Computed values

Within DFT-PBEsol, SnHgK$_{2}$Se$_{4}$ in No. 121 is found to have an elastic constant C13 of 9.19 GPa, an elastic constant C33 of 62.33 GPa, an elastic constant C44 of 8.17 GPa, a Poisson's ratio (Hill average) of 0.274, a longitudinal speed of sound in a polycrystal of 2.667 km/s and a transverse speed of sound in a polycrystal of 1.489 km/s.
SnNiCo$_{2}$ in No. 123 was studied in DFT-r2SCAN, where its lowest optical phonon at the zone centre (negative if imaginary) equals 126.7 cm⁻¹.
Within DFT-r2SCAN, GaNb$_{4}$O$_{8}$ in No. 216 is found to have a density of states within about 0.4 eV of the Fermi level of 0.425 states/eV per atom.
Within DFT-HSE06, lonsdaleite germanium is found to have a calculated band gap of 0.31 eV.
Mn$_{2}$PbCl$_{6}$ in No. 162 (+2% uniaxial strain along [0001]) was studied in DFT (LDA), where its largest spin moment on one atom equals 4.254 μB, its magnetocrystalline anisotropy (positive for an easy axis) equals -0.052 meV/atom, its magnetocrystalline anisotropy per volume (positive for an easy axis) equals -0.338 MJ/m³ and its orbital moment of the most magnetic element equals 0.009 μB.
Within r2SCAN-L, Ir$_{4}$WMo$_{3}$Zr$_{4}$Hf$_{4}$ in No. 215 is found to have a density of states within about 0.4 eV of the Fermi level of 0.808 states/eV per atom.
Within SCAN, SnIrTe$_{4}$ in No. 10 (remark: doubtful: it includes the strain energy of another functional's geometry) is found to have a formation energy of -0.25 eV/atom.
Within DFT-PBEsol, HfGe in Pnma is found to have a formation energy of -0.73 eV/atom.
ZnMgSSe in No. 6 was studied in DD-r2SCANH, where its calculated band gap equals 3.73 eV.
Rh$_{3}$HfB in No. 221 was studied in DFT-r2SCAN, where its shear modulus (Hill average) equals 111.5 GPa, its Young's modulus (Hill average) equals 290.2 GPa, its elastic constant C11 equals 436.7 GPa, its elastic constant C12 equals 148.3 GPa, its elastic constant C44 equals 93.73 GPa and its Poisson's ratio (Hill average) equals 0.302.
Within HSE06@PBE, Al$_{2}$InP$_{3}$ in No. 44 (on the lattice of InAl2As3) is found to have a calculated band gap of 2.14 eV.
Within BLYP, double perovskite YNaCs$_{2}$Br$_{6}$ (+0.8% biaxial strain in the (001) plane) (remark: doubtful) is found to have a mean electron effective mass of 1.68 m_e.
Within DFT-HSE06, magnesium metaphosphate (MgP$_{2}$O$_{6}$) in No. 162 is found to have a calculated band gap of 8.49 eV.
Within OFR2, ScAuSn in P-6m2 is found to have a density of states within about 0.2 eV of the Fermi level of 0.483 states/eV per atom, a mean Fermi velocity of 5.197 10⁵ m/s and an energy relative to the P-62m structure of 9.02 meV/atom.
Within DFT-r2SCAN, HfSeCl2 in R3m (remark: doubtful: the cell is unstable against strain in DFT) is found to have an elastic constant C11 of 92.36 GPa, an elastic constant C12 of 112.0 GPa, an elastic constant C13 of 22.97 GPa, an elastic constant C33 of 118.6 GPa and an elastic constant C44 of 27.09 GPa.
In$_{2}$ZnZr$_{3}$ in No. 123 was studied in DFT-r2SCAN, where its elastic constant C33 equals 148.1 GPa, its elastic constant C44 equals 75.64 GPa, its Poisson's ratio (Hill average) equals 0.295, its longitudinal speed of sound in a polycrystal equals 4.718 km/s, its transverse speed of sound in a polycrystal equals 2.544 km/s and its elastic Debye temperature equals 308.4 K.